Calculated properties

Pd2In (Pnma)
functional: r2SCAN meta-GGA
remark: not checked against measurements
ballistic conductance per area (across the (001) plane): 0.673 ×10¹⁵ S/m²
ballistic conductance per area (across the (100) plane): 0.438 ×10¹⁵ S/m²
ballistic conductance per area (across the (010) plane): 0.606 ×10¹⁵ S/m²
ballistic conductance per area (across the (110) plane): 0.551 ×10¹⁵ S/m²
ballistic conductance per area (across the (101) plane): 0.501 ×10¹⁵ S/m²
ballistic conductance per area (across the (011) plane): 0.660 ×10¹⁵ S/m²

Lu2Ni2In (Cmmm), with the a axis shorter than b
functional: LAK
remark: not checked against measurements
ballistic conductance per area (across the (001) plane): 0.557 ×10¹⁵ S/m²
ballistic conductance per area (across the (100) plane): 0.637 ×10¹⁵ S/m²
ballistic conductance per area (across the (010) plane): 0.312 ×10¹⁵ S/m²
ballistic conductance per area (across the (110) plane): 0.629 ×10¹⁵ S/m²
ballistic conductance per area (across the (101) plane): 0.693 ×10¹⁵ S/m²
ballistic conductance per area (across the (011) plane): 0.560 ×10¹⁵ S/m²

Ta3B4 (Immm)
functional: r2SCAN meta-GGA
remark: not checked against measurements
ballistic conductance per area (across the (001) plane): 0.613 ×10¹⁵ S/m²
ballistic conductance per area (across the (100) plane): 0.804 ×10¹⁵ S/m²
ballistic conductance per area (across the (010) plane): 0.713 ×10¹⁵ S/m²
ballistic conductance per area (across the (110) plane): 0.723 ×10¹⁵ S/m²
ballistic conductance per area (across the (101) plane): 0.797 ×10¹⁵ S/m²
ballistic conductance per area (across the (011) plane): 0.709 ×10¹⁵ S/m²

molybdenum monoboride (I41/amd)
functional: TASK
remark: not checked against measurements
ballistic conductance per area (across the (001) plane): 0.585 ×10¹⁵ S/m²
ballistic conductance per area (across the (100) plane): 0.777 ×10¹⁵ S/m²
ballistic conductance per area (across the (110) plane): 0.759 ×10¹⁵ S/m²
ballistic conductance per area (across the (101) plane): 0.774 ×10¹⁵ S/m²
ballistic conductance per area (across the (111) plane): 0.757 ×10¹⁵ S/m²
ballistic conductance per area (mean over all planes): 0.719 ×10¹⁵ S/m²

Nb7B4C4 (Immm), r2SCAN structure, axes a < b < c
functional: r2SCAN meta-GGA
ballistic conductance per area (across the (001) plane): 0.158 ×10¹⁵ S/m²
ballistic conductance per area (across the (100) plane): 0.475 ×10¹⁵ S/m²
ballistic conductance per area (across the (010) plane): 0.421 ×10¹⁵ S/m²
ballistic conductance per area (across the (110) plane): 0.431 ×10¹⁵ S/m²
ballistic conductance per area (across the (101) plane): 0.473 ×10¹⁵ S/m²
ballistic conductance per area (across the (011) plane): 0.420 ×10¹⁵ S/m²